Relaxed structures from a DFT study of these cases:
- the reaction Sn(SCH3)3* + F* + CH3SH(g) → Sn(SCH3)4* + HF(g) at a top Sn atom (originally bonded to 5 O and 1 F) on fluorinated rutile SnO2(110), with 9.3 F per nm²
- the reaction Sn(SCH3)4* → Sn vacancy + Sn(SCH3)4(g) at a top Sn atom (originally bonded to 5 O and 1 F) on fluorinated rutile SnO2(110), with 9.3 F per nm²
- the reaction Sn* + 4 F* → Sn vacancy + SnF4(g) at a top Sn atom (originally bonded to 5 O and 1 F) on fluorinated rutile SnO2(110), with 9.3 F per nm²
- the reaction Sn* + 4 F* + 4 CH3SH(g) → Sn vacancy + Sn(SCH3)4(g) + 4 HF(g) at a top Sn atom (originally bonded to 5 O and 1 F) on fluorinated rutile SnO2(110), with 9.3 F per nm²
- a top Sn atom (originally bonded to 5 O and 1 F) carrying 3 SCH3 (the surface has 3 F fewer) on fluorinated rutile SnO2(110), with 9.3 F per nm²
- a top Sn atom (originally bonded to 5 O and 1 F) carrying 4 SCH3 (the surface has 4 F fewer) on fluorinated rutile SnO2(110), with 9.3 F per nm²

They can include metastable forms and reference structures, such as a clean host or a free molecule. Learned potentials proposed many of the starting structures, and made any amorphous part.

A slab (C4F20H12O84S4Sn48), relaxed in r2SCAN+rVV10 with the first 78 atoms held:
172
Lattice="11.7086 0 0 4.0184 10.9974 0 0 0 35" pbc="T T F"
F 2.622 1.834 6.001
F 5.241 3.667 6.001
F 7.865 5.499 6.001
F 10.487 7.33 6.001
F 13.108 9.16 6
F 4.019 10.996 6
F 7.162 0.92 6.77
F 9.783 2.751 6.77
F 12.404 4.586 6.769
F 3.317 6.419 6.77
F 5.939 8.251 6.77
F 8.559 10.085 6.769
Sn 11.705 0.003 7.896
Sn 2.618 1.837 7.897
Sn 5.239 3.67 7.898
Sn 7.86 5.502 7.898
Sn 10.481 7.336 7.897
Sn 13.102 9.168 7.897
O 9.626 0.187 8.003
O 4.697 1.655 8.011
O 12.247 2.02 8.004
O 7.318 3.487 8.01
O 3.159 3.853 8.006
O 9.939 5.321 8.011
O 5.781 5.686 8.006
O 12.56 7.154 8.012
O 8.402 7.519 8.005
O 3.473 8.987 8.01
O 11.023 9.352 8.005
O 6.094 10.82 8.011
Sn 5.851 0.004 8.1
Sn 8.472 1.837 8.101
Sn 11.093 3.67 8.098
Sn 13.714 5.503 8.1
Sn 4.627 7.336 8.1
Sn 7.248 9.169 8.099
O 7.161 0.921 9.353
O 9.782 2.755 9.352
O 12.402 4.587 9.352
O 3.316 6.42 9.352
O 5.937 8.254 9.352
O 8.558 10.087 9.352
O 11.704 0.006 9.982
O 2.617 1.838 9.983
O 5.239 3.671 9.983
O 7.86 5.503 9.983
O 10.481 7.336 9.983
O 13.102 9.17 9.983
Sn 1.308 0.92 11.277
Sn 3.929 2.753 11.277
Sn 6.55 4.586 11.278
Sn 9.171 6.419 11.278
Sn 11.792 8.252 11.277
Sn 14.413 10.085 11.277
O 9.217 0.772 11.363
Sn 7.162 0.921 11.416
O 5.106 1.071 11.364
O 11.839 2.604 11.364
Sn 9.783 2.753 11.415
O 7.727 2.903 11.363
O 2.751 4.437 11.364
Sn 12.404 4.586 11.414
O 10.348 4.736 11.364
O 5.373 6.27 11.362
Sn 3.317 6.42 11.415
O 12.969 6.569 11.362
O 7.994 8.103 11.363
Sn 5.938 8.252 11.415
O 3.882 8.402 11.363
O 10.614 9.936 11.362
Sn 8.559 10.085 11.415
O 6.503 10.235 11.362
O 11.706 0.004 12.594
O 2.618 1.837 12.595
O 5.239 3.671 12.595
O 7.86 5.504 12.595
O 10.482 7.336 12.595
O 13.102 9.169 12.594
O 7.141 0.924 13.399
O 9.765 2.748 13.449
O 12.408 4.604 13.449
O 3.287 6.452 13.456
O 5.919 8.289 13.454
O 8.558 10.129 13.468
Sn 11.687 0.007 14.63
O 9.651 0.151 14.639
Sn 2.617 1.855 14.629
Sn 7.847 5.521 14.633
Sn 10.47 7.339 14.647
O 8.426 7.509 14.649
Sn 13.081 9.19 14.647
O 4.658 1.707 14.728
O 12.266 1.985 14.684
O 7.294 3.541 14.664
Sn 5.248 3.68 14.672
Sn 11.089 3.67 14.715
O 3.182 3.836 14.683
O 9.923 5.357 14.701
O 5.785 5.668 14.65
O 11.04 9.301 14.678
Sn 5.892 0.043 14.79
Sn 8.411 1.815 14.751
Sn 13.711 5.507 14.779
O 12.531 7.196 14.774
Sn 4.624 7.34 14.765
O 3.432 9.021 14.764
Sn 7.26 9.19 14.758
O 6.055 10.864 14.754
O 7.207 0.88 16.02
O 9.806 2.687 16.004
O 5.957 8.249 16.05
O 12.4 4.536 16.062
O 3.317 6.407 16.066
O 8.609 10.092 16.072
O 11.566 0.088 16.735
O 2.587 1.904 16.705
O 7.842 5.564 16.652
O 5.259 3.725 16.756
O 10.392 7.401 16.754
O 13.018 9.285 16.78
Sn 1.28 0.957 17.906
O 6.447 10.294 17.947
Sn 3.976 2.744 17.969
Sn 9.648 2.926 17.963
O 10.352 4.803 18.045
Sn 9.072 6.438 18.03
O 12.937 6.566 18.005
Sn 11.761 8.213 17.973
O 3.867 8.394 18.004
Sn 14.457 9.998 18.022
O 7.726 3.011 18.136
O 2.757 4.382 18.098
Sn 6.615 4.649 18.08
Sn 12.407 4.561 18.142
O 5.359 6.28 18.063
Sn 3.319 6.378 18.137
O 8.013 8.198 18.104
Sn 5.949 8.255 18.118
Sn 8.523 10.186 18.096
O 11.73 2.566 18.158
O 4.921 1.087 18.432
O 10.591 9.794 18.615
S 9.203 0.796 19.288
F 2.444 1.91 19.305
F 5.149 3.779 19.339
O 7.836 5.639 19.33
F 10.53 7.223 19.349
F 13.17 8.906 19.344
F 4.263 10.833 19.301
F 5.852 8.416 20.036
F 12.305 4.569 20.069
F 3.212 6.487 20.054
Sn 10.651 10.652 20.522
H 11.062 1.658 20.604
H 8.29 7.712 20.687
S 8.246 10.151 20.742
C 10.158 1.097 20.822
H 4.386 2.054 21.175
H 12.957 7.522 21.196
H 10.385 0.138 21.277
S 6.814 1.927 21.262
H 9.481 1.664 21.46
H 11.227 7.23 21.539
C 8.289 8.473 21.461
C 5.151 2.26 21.919
C 12.138 7.705 21.886
H 7.366 8.384 22.028
H 5.147 3.328 22.133
H 9.155 8.39 22.116
S 11.916 9.492 22.199
H 4.963 1.694 22.828
H 12.4 7.305 22.866

A slab (C4F20H12O84S4Sn48), relaxed in r2SCAN+rVV10 with the first 78 atoms held:
172
Lattice="11.7086 0 0 4.0184 10.9974 0 0 0 35" pbc="T T F"
F 2.622 1.834 6.001
F 5.241 3.667 6.001
F 7.865 5.499 6.001
F 10.487 7.33 6.001
F 13.108 9.16 6
F 4.019 10.996 6
F 7.162 0.92 6.77
F 9.783 2.751 6.77
F 12.404 4.586 6.769
F 3.317 6.419 6.77
F 5.939 8.251 6.77
F 8.559 10.085 6.769
Sn 11.705 0.003 7.896
Sn 2.618 1.837 7.897
Sn 5.239 3.67 7.898
Sn 7.86 5.502 7.898
Sn 10.481 7.336 7.897
Sn 13.102 9.168 7.897
O 9.626 0.187 8.003
O 4.697 1.655 8.011
O 12.247 2.02 8.004
O 7.318 3.487 8.01
O 3.159 3.853 8.006
O 9.939 5.321 8.011
O 5.781 5.686 8.006
O 12.56 7.154 8.012
O 8.402 7.519 8.005
O 3.473 8.987 8.01
O 11.023 9.352 8.005
O 6.094 10.82 8.011
Sn 5.851 0.004 8.1
Sn 8.472 1.837 8.101
Sn 11.093 3.67 8.098
Sn 13.714 5.503 8.1
Sn 4.627 7.336 8.1
Sn 7.248 9.169 8.099
O 7.161 0.921 9.353
O 9.782 2.755 9.352
O 12.402 4.587 9.352
O 3.316 6.42 9.352
O 5.937 8.254 9.352
O 8.558 10.087 9.352
O 11.704 0.006 9.982
O 2.617 1.838 9.983
O 5.239 3.671 9.983
O 7.86 5.503 9.983
O 10.481 7.336 9.983
O 13.102 9.17 9.983
Sn 1.308 0.92 11.277
Sn 3.929 2.753 11.277
Sn 6.55 4.586 11.278
Sn 9.171 6.419 11.278
Sn 11.792 8.252 11.277
Sn 14.413 10.085 11.277
O 9.217 0.772 11.363
Sn 7.162 0.921 11.416
O 5.106 1.071 11.364
O 11.839 2.604 11.364
Sn 9.783 2.753 11.415
O 7.727 2.903 11.363
O 2.751 4.437 11.364
Sn 12.404 4.586 11.414
O 10.348 4.736 11.364
O 5.373 6.27 11.362
Sn 3.317 6.42 11.415
O 12.969 6.569 11.362
O 7.994 8.103 11.363
Sn 5.938 8.252 11.415
O 3.882 8.402 11.363
O 10.614 9.936 11.362
Sn 8.559 10.085 11.415
O 6.503 10.235 11.362
O 11.706 0.004 12.594
O 2.618 1.837 12.595
O 5.239 3.671 12.595
O 7.86 5.504 12.595
O 10.482 7.336 12.595
O 13.102 9.169 12.594
O 7.141 0.924 13.399
O 9.764 2.749 13.448
O 12.407 4.605 13.449
O 3.287 6.452 13.456
O 5.919 8.29 13.454
O 8.557 10.13 13.468
Sn 11.687 0.008 14.631
O 9.651 0.151 14.639
Sn 2.617 1.855 14.629
Sn 7.847 5.522 14.632
Sn 10.47 7.339 14.647
Sn 13.081 9.19 14.648
O 4.658 1.707 14.729
O 12.266 1.986 14.685
O 7.294 3.541 14.665
Sn 5.248 3.68 14.672
Sn 11.089 3.671 14.715
O 3.182 3.836 14.684
O 9.923 5.358 14.703
O 5.785 5.668 14.65
O 8.426 7.51 14.65
O 11.04 9.301 14.679
Sn 5.891 0.043 14.791
Sn 8.411 1.815 14.751
Sn 13.711 5.507 14.779
O 12.531 7.196 14.776
Sn 4.624 7.34 14.765
O 3.432 9.022 14.766
Sn 7.26 9.19 14.758
O 6.054 10.865 14.755
O 7.207 0.88 16.02
O 9.807 2.686 16.004
O 12.401 4.535 16.061
O 3.317 6.407 16.066
O 5.959 8.248 16.05
O 8.609 10.092 16.072
O 11.564 0.088 16.736
O 2.587 1.904 16.704
O 7.84 5.565 16.652
O 5.259 3.726 16.755
O 10.39 7.405 16.755
O 13.016 9.287 16.782
Sn 1.279 0.958 17.906
O 6.447 10.294 17.948
Sn 3.975 2.746 17.967
Sn 9.647 2.927 17.962
O 10.352 4.803 18.044
Sn 9.071 6.439 18.029
O 12.936 6.567 18.004
Sn 11.76 8.215 17.975
O 3.867 8.393 18.004
Sn 14.457 9.997 18.022
O 7.725 3.009 18.134
O 2.756 4.383 18.098
Sn 6.615 4.648 18.081
Sn 12.406 4.562 18.142
O 5.36 6.279 18.066
Sn 3.319 6.379 18.137
O 8.014 8.199 18.111
Sn 5.95 8.255 18.119
Sn 8.522 10.187 18.096
O 11.729 2.566 18.16
O 4.923 1.089 18.429
O 10.588 9.795 18.619
S 9.204 0.797 19.288
F 2.446 1.909 19.304
F 5.147 3.78 19.338
O 7.84 5.633 19.33
F 10.534 7.218 19.348
F 13.17 8.906 19.346
F 4.261 10.834 19.302
F 5.845 8.419 20.036
F 12.303 4.569 20.069
F 3.209 6.487 20.054
Sn 10.649 10.678 20.516
H 11.061 1.659 20.603
H 8.529 7.753 20.738
S 8.244 10.178 20.741
C 10.158 1.099 20.823
H 4.391 2.098 21.181
H 12.867 7.514 21.181
H 10.385 0.14 21.278
S 6.818 1.951 21.263
H 9.481 1.666 21.459
C 8.3 8.511 21.48
H 11.145 7.269 21.598
C 5.157 2.274 21.931
C 12.081 7.726 21.9
H 7.298 8.332 21.858
H 5.162 3.336 22.178
S 11.91 9.52 22.197
H 9.033 8.518 22.285
H 4.964 1.684 22.824
H 12.374 7.332 22.874

A slab (C4F20H12O84S4Sn48), relaxed in r2SCAN+rVV10 with the first 78 atoms held:
172
Lattice="11.7086 0 0 4.0184 10.9974 0 0 0 35" pbc="T T F"
F 2.622 1.834 6.001
F 5.241 3.667 6.001
F 7.865 5.499 6.001
F 10.487 7.33 6.001
F 13.108 9.16 6
F 4.019 10.996 6
F 7.162 0.92 6.77
F 9.783 2.751 6.77
F 12.404 4.586 6.769
F 3.317 6.419 6.77
F 5.939 8.251 6.77
F 8.559 10.085 6.769
Sn 11.705 0.003 7.896
Sn 2.618 1.837 7.897
Sn 5.239 3.67 7.898
Sn 7.86 5.502 7.898
Sn 10.481 7.336 7.897
Sn 13.102 9.168 7.897
O 9.626 0.187 8.003
O 4.697 1.655 8.011
O 12.247 2.02 8.004
O 7.318 3.487 8.01
O 3.159 3.853 8.006
O 9.939 5.321 8.011
O 5.781 5.686 8.006
O 12.56 7.154 8.012
O 8.402 7.519 8.005
O 3.473 8.987 8.01
O 11.023 9.352 8.005
O 6.094 10.82 8.011
Sn 5.851 0.004 8.1
Sn 8.472 1.837 8.101
Sn 11.093 3.67 8.098
Sn 13.714 5.503 8.1
Sn 4.627 7.336 8.1
Sn 7.248 9.169 8.099
O 7.161 0.921 9.353
O 9.782 2.755 9.352
O 12.402 4.587 9.352
O 3.316 6.42 9.352
O 5.937 8.254 9.352
O 8.558 10.087 9.352
O 11.704 0.006 9.982
O 2.617 1.838 9.983
O 5.239 3.671 9.983
O 7.86 5.503 9.983
O 10.481 7.336 9.983
O 13.102 9.17 9.983
Sn 1.308 0.92 11.277
Sn 3.929 2.753 11.277
Sn 6.55 4.586 11.278
Sn 9.171 6.419 11.278
Sn 11.792 8.252 11.277
Sn 14.413 10.085 11.277
O 9.217 0.772 11.363
Sn 7.162 0.921 11.416
O 5.106 1.071 11.364
O 11.839 2.604 11.364
Sn 9.783 2.753 11.415
O 7.727 2.903 11.363
O 2.751 4.437 11.364
Sn 12.404 4.586 11.414
O 10.348 4.736 11.364
O 5.373 6.27 11.362
Sn 3.317 6.42 11.415
O 12.969 6.569 11.362
O 7.994 8.103 11.363
Sn 5.938 8.252 11.415
O 3.882 8.402 11.363
O 10.614 9.936 11.362
Sn 8.559 10.085 11.415
O 6.503 10.235 11.362
O 11.706 0.004 12.594
O 2.618 1.837 12.595
O 5.239 3.671 12.595
O 7.86 5.504 12.595
O 10.482 7.336 12.595
O 13.102 9.169 12.594
O 7.144 0.916 13.397
O 9.768 2.743 13.447
O 12.412 4.6 13.448
O 3.291 6.448 13.457
O 5.923 8.286 13.455
O 8.56 10.124 13.469
Sn 11.691 0.002 14.63
O 9.654 0.15 14.645
Sn 2.619 1.853 14.63
Sn 7.85 5.516 14.634
Sn 10.471 7.336 14.647
Sn 13.083 9.188 14.647
O 4.66 1.707 14.72
Sn 8.412 1.812 14.743
O 12.266 1.982 14.694
O 7.294 3.536 14.654
Sn 5.248 3.679 14.674
Sn 11.091 3.669 14.713
O 3.183 3.835 14.689
O 9.926 5.355 14.689
O 5.788 5.667 14.661
O 8.426 7.506 14.659
O 11.041 9.3 14.687
Sn 5.892 0.043 14.791
Sn 13.712 5.505 14.78
O 12.532 7.193 14.77
Sn 4.626 7.34 14.767
O 3.433 9.019 14.756
Sn 7.262 9.187 14.764
O 6.057 10.864 14.753
O 7.207 0.885 16.02
O 9.793 2.697 16
O 12.398 4.533 16.06
O 3.315 6.411 16.067
O 5.945 8.266 16.053
O 8.604 10.111 16.073
O 11.579 0.067 16.736
O 2.598 1.891 16.707
O 7.863 5.527 16.653
O 5.267 3.713 16.758
O 10.401 7.384 16.751
O 13.033 9.272 16.775
Sn 1.279 0.955 17.902
Sn 3.981 2.739 17.978
Sn 9.634 2.931 17.955
Sn 9.071 6.439 18.04
O 12.939 6.55 18.003
O 8.016 8.19 18.016
Sn 11.772 8.198 17.96
O 3.88 8.387 18.021
Sn 14.466 9.984 18.026
O 6.459 10.299 18.005
O 11.718 2.557 18.145
O 2.759 4.375 18.087
Sn 12.407 4.549 18.141
Sn 6.613 4.65 18.084
O 10.351 4.8 18.058
O 5.36 6.277 18.053
Sn 3.321 6.371 18.138
Sn 5.963 8.246 18.127
Sn 8.536 10.184 18.099
O 7.717 3.006 18.208
O 4.927 1.083 18.451
O 10.62 9.796 18.595
S 9.175 0.776 19.234
F 2.428 1.926 19.299
F 5.145 3.782 19.338
O 7.823 5.652 19.327
F 10.532 7.235 19.347
F 13.18 8.874 19.336
F 4.255 10.852 19.318
F 5.877 8.42 20.046
F 12.313 4.54 20.068
F 3.206 6.472 20.052
H 10.993 1.724 20.545
Sn 10.706 10.622 20.511
S 8.447 9.647 20.687
C 10.089 1.165 20.769
H 3.705 0.919 21.162
H 12.642 7.393 21.174
H 6.402 10.703 21.156
H 10.312 0.236 21.285
H 9.384 1.768 21.342
S 6.544 1.906 21.251
C 7.421 10.92 21.473
H 10.938 7.46 21.734
C 11.963 7.756 21.941
S 12.111 9.564 22.147
H 7.507 10.804 22.552
H 12.265 7.352 22.906
C 6.702 1.623 23.051
H 7.706 1.316 23.333
H 5.98 0.894 23.415
H 6.48 2.592 23.498

A slab (C4F20H12O84S4Sn48), relaxed in r2SCAN+rVV10 with the first 78 atoms held:
172
Lattice="11.7086 0 0 4.0184 10.9974 0 0 0 35" pbc="T T F"
F 2.622 1.834 6.001
F 5.241 3.667 6.001
F 7.865 5.499 6.001
F 10.487 7.33 6.001
F 13.108 9.16 6
F 4.019 10.996 6
F 7.162 0.92 6.77
F 9.783 2.751 6.77
F 12.404 4.586 6.769
F 3.317 6.419 6.77
F 5.939 8.251 6.77
F 8.559 10.085 6.769
Sn 11.705 0.003 7.896
Sn 2.618 1.837 7.897
Sn 5.239 3.67 7.898
Sn 7.86 5.502 7.898
Sn 10.481 7.336 7.897
Sn 13.102 9.168 7.897
O 9.626 0.187 8.003
O 4.697 1.655 8.011
O 12.247 2.02 8.004
O 7.318 3.487 8.01
O 3.159 3.853 8.006
O 9.939 5.321 8.011
O 5.781 5.686 8.006
O 12.56 7.154 8.012
O 8.402 7.519 8.005
O 3.473 8.987 8.01
O 11.023 9.352 8.005
O 6.094 10.82 8.011
Sn 5.851 0.004 8.1
Sn 8.472 1.837 8.101
Sn 11.093 3.67 8.098
Sn 13.714 5.503 8.1
Sn 4.627 7.336 8.1
Sn 7.248 9.169 8.099
O 7.161 0.921 9.353
O 9.782 2.755 9.352
O 12.402 4.587 9.352
O 3.316 6.42 9.352
O 5.937 8.254 9.352
O 8.558 10.087 9.352
O 11.704 0.006 9.982
O 2.617 1.838 9.983
O 5.239 3.671 9.983
O 7.86 5.503 9.983
O 10.481 7.336 9.983
O 13.102 9.17 9.983
Sn 1.308 0.92 11.277
Sn 3.929 2.753 11.277
Sn 6.55 4.586 11.278
Sn 9.171 6.419 11.278
Sn 11.792 8.252 11.277
Sn 14.413 10.085 11.277
O 9.217 0.772 11.363
Sn 7.162 0.921 11.416
O 5.106 1.071 11.364
O 11.839 2.604 11.364
Sn 9.783 2.753 11.415
O 7.727 2.903 11.363
O 2.751 4.437 11.364
Sn 12.404 4.586 11.414
O 10.348 4.736 11.364
O 5.373 6.27 11.362
Sn 3.317 6.42 11.415
O 12.969 6.569 11.362
O 7.994 8.103 11.363
Sn 5.938 8.252 11.415
O 3.882 8.402 11.363
O 10.614 9.936 11.362
Sn 8.559 10.085 11.415
O 6.503 10.235 11.362
O 11.706 0.004 12.594
O 2.618 1.837 12.595
O 5.239 3.671 12.595
O 7.86 5.504 12.595
O 10.482 7.336 12.595
O 13.102 9.169 12.594
O 7.144 0.916 13.397
O 9.769 2.743 13.447
O 12.412 4.6 13.449
O 3.291 6.447 13.457
O 5.923 8.286 13.455
O 8.56 10.124 13.469
Sn 11.691 0.002 14.63
O 9.654 0.15 14.644
Sn 2.619 1.853 14.63
Sn 7.85 5.515 14.634
Sn 10.47 7.336 14.647
Sn 13.083 9.188 14.647
O 4.66 1.707 14.721
Sn 8.412 1.812 14.743
O 12.266 1.982 14.694
O 7.294 3.536 14.654
Sn 5.249 3.679 14.674
Sn 11.091 3.669 14.713
O 3.183 3.835 14.688
O 9.926 5.355 14.689
O 5.788 5.667 14.66
O 8.426 7.505 14.659
O 11.041 9.3 14.687
Sn 5.892 0.043 14.791
Sn 13.712 5.505 14.78
O 12.532 7.193 14.77
Sn 4.626 7.339 14.767
O 3.433 9.019 14.756
Sn 7.262 9.187 14.763
O 6.058 10.863 14.753
O 7.208 0.885 16.02
O 9.793 2.697 16.001
O 12.398 4.532 16.06
O 3.315 6.411 16.067
O 5.945 8.266 16.053
O 8.604 10.11 16.073
O 11.579 0.067 16.736
O 2.597 1.892 16.706
O 7.863 5.526 16.654
O 5.268 3.713 16.758
O 10.4 7.383 16.75
O 13.034 9.272 16.774
Sn 1.279 0.955 17.902
Sn 3.981 2.739 17.977
Sn 9.633 2.931 17.956
Sn 9.071 6.439 18.04
O 12.939 6.549 18.002
O 8.016 8.191 18.016
Sn 11.772 8.197 17.958
O 3.88 8.387 18.021
Sn 14.466 9.984 18.026
O 6.459 10.299 18.004
O 11.718 2.557 18.146
O 2.759 4.375 18.087
Sn 12.407 4.548 18.141
Sn 6.614 4.651 18.085
O 10.351 4.799 18.058
O 5.36 6.277 18.054
Sn 3.321 6.371 18.138
Sn 5.963 8.247 18.127
Sn 8.536 10.184 18.098
O 7.717 3.006 18.212
O 4.927 1.083 18.447
O 10.621 9.796 18.594
S 9.177 0.776 19.236
F 2.428 1.926 19.299
F 5.144 3.783 19.338
O 7.823 5.653 19.328
F 10.532 7.236 19.347
F 13.18 8.873 19.334
F 4.256 10.851 19.317
F 5.877 8.422 20.046
F 12.313 4.542 20.068
F 3.204 6.474 20.053
H 10.993 1.728 20.547
Sn 10.71 10.613 20.512
S 8.447 9.648 20.688
C 10.094 1.161 20.772
H 6.407 10.724 21.142
H 3.724 0.924 21.17
H 12.619 7.379 21.16
H 10.325 0.231 21.281
S 6.548 1.897 21.251
H 9.386 1.755 21.351
C 7.425 10.926 21.471
H 10.929 7.454 21.76
C 11.959 7.746 21.942
S 12.117 9.553 22.143
H 7.497 10.801 22.549
H 12.284 7.342 22.9
C 6.63 1.6 23.054
H 5.898 0.864 23.381
H 7.623 1.297 23.376
H 6.383 2.564 23.499

A slab (C4F20H12O84S4Sn48), relaxed in r2SCAN+rVV10 with the first 78 atoms held:
172
Lattice="11.7086 0 0 4.0184 10.9974 0 0 0 35" pbc="T T F"
F 2.622 1.834 6.001
F 5.241 3.667 6.001
F 7.865 5.499 6.001
F 10.487 7.33 6.001
F 13.108 9.16 6
F 4.019 10.996 6
F 7.162 0.92 6.77
F 9.783 2.751 6.77
F 12.404 4.586 6.769
F 3.317 6.419 6.77
F 5.939 8.251 6.77
F 8.559 10.085 6.769
Sn 11.705 0.003 7.896
Sn 2.618 1.837 7.897
Sn 5.239 3.67 7.898
Sn 7.86 5.502 7.898
Sn 10.481 7.336 7.897
Sn 13.102 9.168 7.897
O 9.626 0.187 8.003
O 4.697 1.655 8.011
O 12.247 2.02 8.004
O 7.318 3.487 8.01
O 3.159 3.853 8.006
O 9.939 5.321 8.011
O 5.781 5.686 8.006
O 12.56 7.154 8.012
O 8.402 7.519 8.005
O 3.473 8.987 8.01
O 11.023 9.352 8.005
O 6.094 10.82 8.011
Sn 5.851 0.004 8.1
Sn 8.472 1.837 8.101
Sn 11.093 3.67 8.098
Sn 13.714 5.503 8.1
Sn 4.627 7.336 8.1
Sn 7.248 9.169 8.099
O 7.161 0.921 9.353
O 9.782 2.755 9.352
O 12.402 4.587 9.352
O 3.316 6.42 9.352
O 5.937 8.254 9.352
O 8.558 10.087 9.352
O 11.704 0.006 9.982
O 2.617 1.838 9.983
O 5.239 3.671 9.983
O 7.86 5.503 9.983
O 10.481 7.336 9.983
O 13.102 9.17 9.983
Sn 1.308 0.92 11.277
Sn 3.929 2.753 11.277
Sn 6.55 4.586 11.278
Sn 9.171 6.419 11.278
Sn 11.792 8.252 11.277
Sn 14.413 10.085 11.277
O 9.217 0.772 11.363
Sn 7.162 0.921 11.416
O 5.106 1.071 11.364
O 11.839 2.604 11.364
Sn 9.783 2.753 11.415
O 7.727 2.903 11.363
O 2.751 4.437 11.364
Sn 12.404 4.586 11.414
O 10.348 4.736 11.364
O 5.373 6.27 11.362
Sn 3.317 6.42 11.415
O 12.969 6.569 11.362
O 7.994 8.103 11.363
Sn 5.938 8.252 11.415
O 3.882 8.402 11.363
O 10.614 9.936 11.362
Sn 8.559 10.085 11.415
O 6.503 10.235 11.362
O 11.706 0.004 12.594
O 2.618 1.837 12.595
O 5.239 3.671 12.595
O 7.86 5.504 12.595
O 10.482 7.336 12.595
O 13.102 9.169 12.594
O 7.153 0.9 13.401
O 9.788 2.714 13.447
O 12.426 4.573 13.448
O 3.328 6.396 13.451
O 5.945 8.265 13.454
O 8.582 10.09 13.48
Sn 2.628 1.84 14.627
O 7.314 3.531 14.635
Sn 5.268 3.662 14.643
Sn 10.485 7.329 14.625
Sn 4.022 10.981 14.627
O 9.666 0.132 14.707
O 4.667 1.699 14.677
Sn 8.428 1.789 14.737
O 12.276 1.979 14.724
Sn 11.094 3.667 14.714
O 3.199 3.823 14.744
O 9.911 5.338 14.671
Sn 7.862 5.492 14.674
O 5.812 5.657 14.721
O 12.549 7.17 14.662
Sn 4.629 7.333 14.747
O 8.415 7.473 14.731
O 3.438 9.002 14.702
Sn 13.086 9.161 14.659
O 11.042 9.307 14.677
O 6.082 10.854 14.697
Sn 5.894 0.034 14.815
Sn 2.01 5.498 14.78
Sn 7.272 9.178 14.772
O 7.162 0.972 16.027
O 9.75 2.756 16.001
O 5.918 8.28 16.046
O 12.383 4.561 16.059
O 3.319 6.429 16.061
O 8.562 10.147 16.111
O 10.502 7.302 16.647
O 2.681 1.793 16.712
O 5.356 3.633 16.723
O 4.04 10.963 16.693
O 7.889 5.381 16.817
O 13.039 9.116 16.755
Sn 1.334 0.879 17.92
Sn 3.953 2.794 17.93
O 7.992 8.11 17.94
Sn 9.917 2.591 17.957
O 2.752 4.403 18.022
O 5.352 6.246 18.018
Sn 9.219 6.44 18.006
Sn 11.764 8.14 18.039
Sn 14.392 10.056 17.956
O 11.921 2.539 18.092
Sn 6.489 4.616 18.141
O 10.336 4.648 18.096
Sn 12.399 4.585 18.146
Sn 3.307 6.413 18.133
O 12.986 6.539 18.057
Sn 5.934 8.229 18.099
O 3.855 8.423 18.082
F 10.587 9.857 18.1
O 6.475 10.24 18.112
Sn 8.53 10.082 18.157
O 9.432 0.725 18.264
O 4.964 1.077 18.456
F 2.538 1.846 19.309
O 10.462 7.323 19.279
F 13.098 9.102 19.318
F 4.148 10.935 19.311
S 8.012 3.001 19.414
O 5.206 3.503 19.374
F 7.719 5.87 19.355
F 5.981 8.15 20.018
F 12.364 4.446 20.071
F 3.344 6.364 20.054
Sn 5.518 1.49 20.45
H 9.52 4.566 20.525
H 6.216 10.596 20.625
S 8.596 10.046 20.699
C 8.755 3.864 20.844
H 3.62 4.385 21.149
S 7.651 0.614 21.191
H 2.39 3.109 21.383
H 7.951 4.368 21.372
C 6.937 10.348 21.393
H 9.169 3.064 21.455
C 3.224 3.639 21.832
H 6.63 9.427 21.879
H 3.03 0.169 22.103
H 10.917 9.604 22.339
S 4.526 2.494 22.396
C 11.193 10.611 22.639
H 2.889 4.134 22.743
H 6.367 0.076 23.204
H 12.081 10.582 23.27
